When the (10-12) SrMg2As2 surface (P-3m1, no. 164) (terminated by half a plane of Sr, with Mg beneath) is calculated with r²SCAN+rVV10, the outer atoms move out from slab middle (Sr) is -0.14 Å.

When the (001) surface of Sm9Ga4 (I4/m) (ending in Sm9Ga4 over Sm9Ga4) is calculated with r2SCAN meta-GGA, the outer atoms move out from slab middle (Ga) is -0.20 Å.

When the (0001) surface of CoTiO3 (R-3) (ending in Co over 3 O) is calculated with r²SCAN+U, the outer atoms move out from slab middle (Co) is -0.54 Å.

We ran r2SCAN meta-GGA on the (10-10) Ti2Sn surface (P6_3/mmc, no. 194) (TiSn-terminated, with 2 Ti beneath) and found that its outer atoms move out from slab middle (Ti) is -0.06 Å and its outer atoms move out from slab middle (Sn) is 0.15 Å.

We ran r2SCAN meta-GGA on the (01-12) SrGa3(BO3)4 surface (R32, no. 155) (terminated by half a plane of O, with GaB, half a plane of O and O beneath) and found that its outer atoms move out from slab middle (O) is -0.18 Å.

When the (100) Sr2YGaS5 surface (Cmc2_1, no. 36) (Sr2YGaS5-terminated, with Sr2YGaS5 beneath) is calculated with r2SCAN meta-GGA, the outer atoms move out from slab middle (Sr) is -0.25 Å, the outer atoms move out from slab middle (Ga) is -0.42 Å and the outer atoms move out from slab middle (Y) is -0.26 Å.

When the (001) surface of La6Ir2O (P21/c) (ending in half a plane of O over 2 La) is calculated with r2SCAN meta-GGA, the outer atoms move out from slab middle (O) is -0.46 Å.

We ran r2SCAN meta-GGA on the (21-30) ScF3 surface (P6/mmm, no. 191) (terminated by half a plane of ScF, with F beneath) and found that its outer atoms move out from slab middle (Sc) is -0.72 Å and its outer atoms move out from slab middle (F) is 0.81 Å.

We ran r2SCAN meta-GGA on the (100) Y4GeO8 surface (Pnma, no. 62) (terminated by 2 O, with Y and Ge beneath) and found that its outer atoms move out from slab middle (O) is 0.08 Å.

When the (101) VRhZn surface (P4/nmm, no. 129) (VZn-terminated, with 2 Rh beneath) is calculated with r2SCAN meta-GGA, the outer atoms move out from slab middle (V) is -0.20 Å and the outer atoms move out from slab middle (Zn) is 0.00 Å.

When the (0001) Y2CSe surface (R-3m, no. 166) (terminated by half a plane of Se, with Y beneath) is calculated with r2SCAN meta-GGA, the outer atoms move out from slab middle (Se) is -0.14 Å.

We ran r2SCAN meta-GGA on the (001) LaMg3Rh surface (P2_1/m, no. 11) (Mg-terminated, with 2 Mg beneath) and found that its outer atoms move out from slab middle (Mg) is -0.17 Å.

We ran r2SCAN meta-GGA on the (103) surface of Os2Al3 (I4/mmm) (ending in Al over Os) and found that its outer atoms move out from slab middle (Al) is -0.03 Å.

When the (101) surface of Ba2CoO4 (Pnma) (ending in 2 O over Ba) is calculated with r²SCAN+U, the outer atoms move out from slab middle (O) is -0.21 Å.

When the (010) Ba2IrPtIn4 surface (Amm2, no. 38) (Ba2IrPtIn4-terminated, with Ba2IrPtIn4 beneath) is calculated with r2SCAN meta-GGA, the outer atoms move out from slab middle (Ir) is -0.32 Å and the outer atoms move out from slab middle (Pt) is -0.26 Å.

We ran r2SCAN meta-GGA on the (20-1) Ti5S8 surface (C2/m, no. 12) (terminated by half a plane of Ti, with 4 S beneath) and found that its outer atoms move out from slab middle (Ti) is -0.43 Å.

When the (100) YPtAl2 surface (Cmcm, no. 63) (YPtAl2-terminated, with YPtAl2 beneath) is calculated with r2SCAN meta-GGA, the outer atoms move out from slab middle (Al) is 0.00 Å, the outer atoms move out from slab middle (Pt) is -0.09 Å and the outer atoms move out from slab middle (Y) is -0.04 Å.

We ran r2SCAN meta-GGA on the (010) surface of GaAlS3 (Cc) (ending in GaS (out of GaAlS3) over AlS2 (out of GaAlS3) and GaAlS3) and found that its outer atoms move out from slab middle (Ga) is -0.68 Å and its outer atoms move out from slab middle (S) is 0.08 Å.

We ran r2SCAN meta-GGA on the (311) surface of SrSn(PO4)2 (C2/c) (ending in half a plane of O over half a plane of O and O) and found that its outer atoms move out from slab middle (O) is -0.10 Å.

We ran r²SCAN+rVV10 on the (20-1) surface of monoclinic GaTe (C2/m) (ending in Te over Te and Te) and found that its outer atoms move out from slab middle (Te) is -0.01 Å.

We ran r2SCAN meta-GGA on the (10-11) face of black dioptase (CuSiO3) (R-3, no. 148) (Cu-terminated, with 2 O beneath) and found that its outer atoms move out from slab middle (Cu) is -0.66 Å.

We ran r²SCAN+rVV10 on the (-111) C24H26Cd2N4O10 surface (P-1, no. 2) (H-terminated, with 2 H beneath) and found that its outer atoms move out from slab middle (H) is -0.76 Å.

When the (100) surface of LaSbS (P4/nmm) (ending in LaSbS over LaSbS) is calculated with r²SCAN+rVV10, the outer atoms move out from slab middle (La) is -0.33 Å, the outer atoms move out from slab middle (Sb) is 0.18 Å and the outer atoms move out from slab middle (S) is -0.17 Å.

When the (10-10) NdMgPt surface (P-62m, no. 189) (Nd-terminated, with Pt beneath) is calculated with r2SCAN meta-GGA, the outer atoms move out from slab middle (Nd) is -0.14 Å.